First-principles data

Formula & Space group & Case & Functional & Remark & Result \\
\hline
hexagonal LaPdGa & P-62m & (10-10) surface, slab thickness = 18.6 Å & optB88-vdW & - & density of states within about 0.2 eV of the Fermi level 0.715 states/eV per atom \\
monoclinic In6GaSn2 & C2/m & - & LDA & doubtful & density of states within about 0.2 eV of the Fermi level 0.415 states/eV per atom \\
orthorhombic CaCuO2 & Cmmm & (110) surface, slab thickness = 13.5 Å & r2SCAN+D3(BJ)-ATM & - & density of states within about 0.2 eV of the Fermi level 0.552 states/eV per atom \\
ZrTi3Nb3 & - & (001) thin film, ~15 Å thick, indexed on the ordered crystal's axes, outermost Zr replaced by Sc & OFR2 & - & density of states within about 0.2 eV of the Fermi level 1.437 states/eV per atom \\
monoclinic NiV2S4 & C2/m & (001) surface, slab thickness = 5.2 Å & vdW-DF2 & - & density of states within about 0.2 eV of the Fermi level 0.774 states/eV per atom \\
orthorhombic Cu2GeSTe2 & Imm2 & (100) surface, slab thickness = 6.2 Å & r2SCAN & - & density of states within about 0.2 eV of the Fermi level 0.376 states/eV per atom \\
hexagonal Ta4ZnGaC2 & P-6m2 & (11-20) surface, slab thickness = 7.7 Å & HISS+SOC & - & density of states within about 0.2 eV of the Fermi level 0.331 states/eV per atom \\
V4Rh5 & - & (100) thin film, parent-cubic {110} orientation, thickness of about 8 Å, with replacement of the outermost rhodium by iridium & PBEsol & - & density of states within about 0.2 eV of the Fermi level 1.077 states/eV per atom \\
orthorhombic SrMg6La5 & Immm & (100) surface, slab thickness = 8.3 Å & vdW-DF3-opt1 & - & density of states within about 0.2 eV of the Fermi level 1.165 states/eV per atom \\
orthorhombic La3NiSi3 & Imm2 & (010) surface, slab thickness = 6.5 Å & r2SCAN+rVV10 & - & density of states within about 0.2 eV of the Fermi level 1.156 states/eV per atom \\
tetragonal Cu5Al2Si & I4/mmm & (100) surface, slab thickness = 7.5 Å & r2SCAN & doubtful: the cells may differ in a second way, such as a distortion that only some of them made, so their differences needn't come from the stated change & density of states within about 0.2 eV of the Fermi level 0.263 states/eV per atom \\
tetragonal La2InGa & P4/mmm & - & MS-PBEl & - & density of states within about 0.2 eV of the Fermi level 0.574 states/eV per atom; mean Fermi velocity 3.578 10⁵ m/s \\